When Sb migration by the interstitial mechanism in CoSi2 (space group Fm-3m) is calculated with DFT-r2SCAN, the Sb magnetic moment at the saddle point is 0 μ_B, the saddle-point relaxation volume is 26.9 Å³, the closest Sb-Co contact in the saddle-point configuration is 2.38 Å and the closest Sb-Si contact in the saddle-point configuration is 2.75 Å.